Simulation summary

We ran LDA + Kubo-Greenwood on PBEsol geometries on amorphous Mo48Si12N40 (melt-quenched, atoms at rest) (remark: the same calculation in r2SCAN missed its lab check on glasses; quenched so fast that a real film may be bonded otherwise; a learned potential made the glass) and found that its resistivity at 0 K is 230 μΩ-cm.
We ran PBEsol ΔSCF on r2SCAN+rVV10 geometries on a C atom (bonded to 3 H and N; C-N 1.49 Å; one of 2 alike) of intact adsorbed Hf(NMe2)4 on Si₀.₅Ge₀.₅(100)-(2×1) slab whose dimer atoms each carry one Cl (areal coverage of 0.82 per square nanometer) (remark: its lab check passed, but had no case like this; one random arrangement of the alloy; at best metastable, as a reacted form is lower) and found that its EB(C 1s) (adsorbate-free surface E_vac = 0, calibrated to one experimental line) is 290.93 eV.
When the reaction CH3OH* → CH3* + OH* on Ru(0001) precovered with 1.3 (Cp) per nm² (1.59 nm² cell) is calculated with r2SCAN+rVV10//rev-vdW-DF2 (remark: the same calculation in rev-vdW-DF2 missed its lab check on clean surfaces' barriers; a structure isn't fully relaxed; a lower path, on which other bonds change too, may exist; the clean surface's cell may differ in width), the ETS(covered) − ETS(clean), both relative to the gas phase is -0.32 eV.
When an O atom (bonded to 3 Ga; 2.02 Å from the defect) at an O vacancy (charge 0; the missing O was bonded to 3 Ga; nearest metals Ga at 1.5 Å, Ga at 1.6 Å, Ga at 2.1 Å, Ga at 3.3 Å and Ga at 3.4 Å) in amorphous ternary oxide containing indium and gallium in a mole ratio of 1 to 5 is calculated with LAK on r2SCAN geometries (remark: such values missed their lab check; a learned potential made the glass), the ¹⁷O QCC (C_Q) is -6.26 MHz.
When an O atom (bonded to 1 In and 4 Zn; 3.49 Å from the defect) at interstitial H (charge +1; as a hydroxyl; nearest metals Zn at 2.3 Å, Zn at 2.4 Å, Zn at 2.6 Å, Zn at 2.6 Å and Zn at 2.6 Å) in amorphous ternary oxide containing indium and zinc in a mole ratio of 1 to 2 is calculated with HSE06 on r2SCAN geometries (remark: such values missed their lab check; a learned potential made the glass), the ¹⁷O QCC (C_Q) is -1.50 MHz.
When gaseous Mo(CO)4(py) (name: tetracarbonyl(pyridine)molybdenum) is calculated with binary-encounter-Bethe (BEB) theory on G0W0 levels//ωB97X-D3(BJ) (remark: not checked against measurements), the ⟨σ_ion v⟩ for Maxwellian electrons at kT_e = 2 eV is 1.9e-15 m³/s, the ⟨σ_ion v⟩ for Maxwellian electrons at kT_e = 3 eV is 1e-14 m³/s, the ⟨σ_ion v⟩ for Maxwellian electrons at kT_e = 5 eV is 5.1e-14 m³/s and the ⟨σ_ion v⟩ for Maxwellian electrons at kT_e = 10 eV is 2.3e-13 m³/s.
We ran LAK on r2SCAN geometries on an O atom (bonded to 1 Ga and 2 Zn; to 2 Ga and 1 Zn without the defect; 3.60 Å from the defect) at interstitial H (charge -1; as a hydroxyl; nearest metals Ga at 2.3 Å, Ga at 2.5 Å, Ga at 2.5 Å, Zn at 3.0 Å and Zn at 3.5 Å) in amorphous ternary oxide containing gallium and zinc in a mole ratio of 1 to 2 (remark: such values missed their lab check; a learned potential made the glass; metals trap two of the electrons, and in HSE06 such forms are almost never as stable as charge +1) and found that its ¹⁷O QCC (C_Q) is 3.31 MHz.
We ran r2SCAN+rVV10 on H/Ag(111) with 27.8 H atoms nm⁻² adsorbed on the originally clean surface (0.86 nm² slab cell) (remark: a rebuilt layer, which a real surface needn't reach) and found that its number of cleaved back bonds in the supercell is 36.
We ran DFT-PBEsol on the band of the C-H stretch of CH bonded to two C and Ru (mixed with the antisymmetric C-H stretch of CH3 bonded to C; one mode per cell) at the reacting site after the step O-H* + Ru(EtCp)(dmpd) → O-Ru(dmpd)* + EtCpH (dmpd = 2,4-dimethylpentadienyl) on hydroxylated α-cristobalite SiO₂(101) (single silanols, 4.9 OH/nm²) (1.6 nm² per periodic cell) (remark: not checked against measurements; the product may have lower forms) and found that its out-of-plane IR intensity per cell is 1.5 km/mol.
We ran HSE06 on r2SCAN geometries on an H atom (neighbours In at 1.88 Å (which has 4 O), In at 1.97 Å (4 O); nearest O at 2.73 and 2.85 Å) at an O vacancy holding one H (charge 0; as H on metal; the missing O was bonded to 3 In; nearest metals In at 2.3 Å, In at 2.3 Å, In at 3.0 Å, Zn at 3.2 Å and Ga at 3.2 Å) in a-InGaZnO₄ at a low density of 4.75 g/cm³ (remark: not checked against measurements; a learned potential made the glass; this form is never the stable one in HSE06) and found that its ¹H a_iso is 56.4 MHz, its principal ¹H hyperfine coupling constant of least magnitude is 54.5 MHz, its principal value of A(¹H) with the second-largest magnitude is 54.8 MHz and its principal ¹H hyperfine coupling constant of greatest magnitude is 60.0 MHz.
We ran HISS on V_O defect in the interface region of Si₄O₅N₂ on Si(001) (0.3 Å into the amorphous Si4O5N2 from interface 1, total charge 0, reaction: Si-Si + H2S → Si-SH + H-Si) (remark: one path at one site in one model; not checked against measurements) and found that its forward activation energy is 2.43 eV, its activation energy of the reverse reaction is 2.69 eV and its ΔE = E_final − E_initial is -0.26 eV.
We ran r2SCAN+rVV10 on the etch step PF3(g) → F (on 1 Si) + PF2 (on 1 N and 1 Si) (PF3 breaking its P-F bond) on clean (0001) face of beta-Si₃N₄ (A_cell = 1.50 nm²) (remark: the saddle covers only a later part of the step; the surface is metastable, as it has a lower form; charges from the smooth valence density) and found that its overall Bader (AIM) charge on the atoms of gas-phase origin at the TS geometry is 0.00 e.